{"formula": "SrMgSbF", "sg": "P4/nmm", "xc": "r²SCAN", "band-gap shift per unit pressure [meV/GPa]": -9.0, "calculated volume deformation potential of the band gap a_V [eV]": 0.41, "calculated change in the smallest direct energy gap per unit volumetric strain [eV]": 0.54, "B [GPa]": 45.4}
{"formula": "monoclinic InNF", "sg": "C2/m, no. 12", "xc": "r²SCAN+rVV10", "density of states effective mass of holes [mₑ]": 2.3, "N_V (300 K) [cm⁻³]": 8.9e+19, "energy spacing of the two uppermost valence bands [eV]": 0.09}
{"formula": "Li2CdGeCl6", "sg": "R3", "xc": "r²SCAN", "mean Bader atomic volume of lithium [Å3]": 3.8, "mean Bader atomic volume of cadmium [Å3]": 16.2, "mean Bader atomic volume of germanium [Å3]": 16.6, "mean Bader atomic volume of chlorine [Å3]": 30.0}
{"formula": "trigonal Ag₂ScZr₂S₆", "sg": "P3̄1m, no. 162", "xc": "r²SCAN", "imaginary dielectric function ε_2 (interband only) at 3 eV": 7.6, "imaginary dielectric function ε_2 (interband only) at 5 eV": 7.7}
{"formula": "Tl2PbIn2Br6", "sg": "C2/m", "xc": "r²SCAN+rVV10", "ΔE_hull [meV per atom]": 63, "cohesive energy (E_coh) [eV per atom]": 2.85, "density [g/cm³]": 5.41, "energy of formation including the spin-orbit interaction [eV per atom]": -0.791}
{"formula": "gamma-cesium tetrafluoroaluminate", "xc": "r²SCAN", "mean Bader atomic volume of cesium [Å3]": 37.2, "mean Bader atomic volume of aluminum [Å3]": 3.0, "mean Bader atomic volume of fluorine [Å3]": 15.0}
{"formula": "cubic VCrCoSi", "sg": "F4̄3m, no. 216", "xc": "r²SCAN", "Fermi-level DOS projected onto V 3d orbitals (per eV per V atom)": 0.045, "Fermi-level DOS projected onto Cr 3d orbitals (per eV per Cr atom)": 0.025, "Fermi-level DOS projected onto Co 3d orbitals (per eV per Co atom)": 0.025, "Fermi-level DOS projected onto Si 3p orbitals (per eV per Si atom)": 0.002}
{"formula": "C13H11CoNO6", "sg": "P-1", "xc": "r²SCAN+rVV10", "elastic tensor component C44 [GPa]": 9.2, "elastic tensor component C55 [GPa]": 13.0, "elastic tensor component C66 [GPa]": 12.6, "elastic tensor component C14 [GPa]": 1.5, "elastic tensor component C15 [GPa]": 3.2, "elastic tensor component C16 [GPa]": -4.6}
{"formula": "monoclinic Yb₂O₂(SO₄)", "sg": "C2/c, no. 15", "xc": "HSE", "calculated lowest direct bandgap [eV]": 4.28}
{"formula": "monoclinic CaReO₄I", "sg": "C2/m, no. 12", "xc": "r²SCAN+rVV10", "hole eff. mass (b direction) [mₑ]": 3.5, "effective hole mass parallel to a [mₑ]": 8.6}
{"formula": "monoclinic Sr₄Cu₂Al₃", "sg": "C2/m, no. 12", "xc": "r²SCAN", "plasma frequency [eV]": 2.92, "RMS Fermi velocity [×10⁵ m/s]": 4.02, "ρ_0 × λ [×10⁻¹⁶ Ω m²]": 25.9, "min. plasma freq. [eV]": 2.29, "maximum plasma frequency [eV]": 3.61, "ρλ along the most favorable axis [×10⁻¹⁶ Ω m²]": 20.4}
{"formula": "tetragonal HfTa₄Mo₅", "sg": "P4/mmm, no. 123", "xc": "r²SCAN", "width of the hyperbolic frequency range [eV]": 0.00, "mean ε2 over 800–2500 nm (interband only, no Drude term)": 33}
{"formula": "monoclinic GeO2", "sg": "P21/c", "xc": "r²SCAN", "ΔE_hull [meV per atom]": 29, "cohesive energy (E_coh) [eV per atom]": 4.98, "density [g/cm³]": 6.31, "measured": "GeO2 (amorphous, vitreous): density 3.637 g/cm³ (298 K); GeO2 (phase not stated): cohesive energy 5.01 eV per atom (heats of formation)"}
{"formula": "hexagonal BaIr₂Al₉", "sg": "P6/mmm, no. 191", "xc": "r²SCAN", "minimum iridium–aluminum bond distance d_min [Å]": 2.35, "minimum barium–aluminum bond distance d_min [Å]": 3.63}
{"formula": "Y2Ni17", "sg": "R-3m", "xc": "r²SCAN", "magnetisation μ_0M [T]": 0.45, "degree of spin polarisation at the Fermi energy [%]": -71, "measured": "Y2Ni17 (P63/mmc): saturation moment per atom 0.242 μB (magnetic measurement)"}
{"formula": "monoclinic CsHgF₄", "sg": "C2/c, no. 15", "xc": "r²SCAN", "splitting between the top valence band and the next same-spin band [eV]": 0.00}
{"formula": "orthorhombic Cu₅Ga₆", "sg": "Immm, no. 71", "xc": "r²SCAN", "ΔH_f [eV per atom]": 0.00}
{"formula": "monoclinic Li₃SmDy₂Se₆", "sg": "C2/m, no. 12", "xc": "r²SCAN", "electron effective mass for density of states calculations [mₑ]": 1.1, "CB effective density of states at 300 K [cm⁻³]": 3.1e+19, "splitting between the lowest and second-lowest conduction bands [eV]": 0.55, "effective mass (holes) [mₑ]": 0.76, "density of states effective mass of holes [mₑ]": 2.0, "N_V (300 K) [cm⁻³]": 7.3e+19}
{"formula": "monoclinic calcium peroxide", "sg": "C2/c, no. 15", "xc": "r²SCAN+SOC", "magnitude of the valence-band spin splitting [meV]": 0.00, "spin-splitting parameter α of the valence band [eV Å]": 0.00, "conduction-band spin splitting [meV]": 0.00, "spin-splitting parameter α of the conduction band [eV Å]": 0.00}
{"formula": "tetragonal Tb₂Pd₂Pb", "sg": "P4/mbm, no. 127", "xc": "r²SCAN", "V_zz at the Pd nucleus [×10²¹ V/m²]": 11.6, "(V_xx − V_yy)/V_zz at the Pd site": 0.23, "Pd quadrupolar coupling magnitude [MHz]": 185, "highest nuclear quadrupole resonance frequency of palladium [MHz]": 54.9, "V_zz at the Pb nucleus [×10²¹ V/m²]": 21.0, "(V_xx − V_yy)/V_zz at the Pb site": 0.00}
{"formula": "monoclinic AgC₂N₅", "sg": "P2₁/c, no. 14", "xc": "r²SCAN", "effective hole mass along a direction 13° from the a axis [mₑ]": 3.4, "hole eff. mass (b direction) [mₑ]": 10, "m* of holes at 13° from the normal to (001) [mₑ]": 23}
{"formula": "trigonal BaRuPoO₆", "sg": "P312, no. 149", "xc": "r²SCAN", "mean Bader atomic volume of barium [Å3]": 26.2, "mean Bader atomic volume of ruthenium [Å3]": 9.9, "mean Bader atomic volume of polonium [Å3]": 14.3, "mean Bader atomic volume of oxygen [Å3]": 16.1}
{"formula": "monoclinic Sn₃Se₂S₂", "sg": "C2/m, no. 12", "xc": "r²SCAN+rVV10", "V_zz at the Se nucleus [×10²¹ V/m²]": -24.8, "(V_xx − V_yy)/V_zz at the Se site": 0.63, "V_zz at the S nucleus [×10²¹ V/m²]": 4.72, "(V_xx − V_yy)/V_zz at the S site": 0.53, "S quadrupolar coupling magnitude [MHz]": 7.92, "highest nuclear quadrupole resonance frequency of sulfur [MHz]": 4.14}
{"formula": "monoclinic Pd₂AuBr₆", "sg": "C2/m, no. 12", "xc": "r²SCAN+rVV10 shifted to the HSE06 gap", "refractive index in the long-wavelength limit": 2.61, "electronic contribution to the dielectric constant": 6.79, "refractive index n (λ = 589 nm)": 2.79, "optical anisotropy Δn in the long-wavelength limit": 0.488, "birefringence Δn at 589 nm": 0.788, "lowest photon energy with direct absorption coefficient α_dir ≥ 1 μm⁻¹ [eV]": 1.23}